formula & case & method & Hirshfeld spin population on the 2-dimethylaminoethoxo ligand \\
\hline
gaseous Si(OMe)3(dmae)⁺ & doublet, cation of: (2-dimethylaminoethoxy)trimethoxysilane & ωB97X-D3(BJ) & 0.99 \\